DFT results

We ran ωB97M-V/SMD//B3LYP-D4 with no outer waters on aqueous [Cr(OH)2(H2O)3] (square pyramidal, quintet) and found that its WBI(Cr–OH) is 0.41, its minimum chromium–water Wiberg bond index is 0.09 and its largest Cr–O(water) Wiberg bond index is 0.24.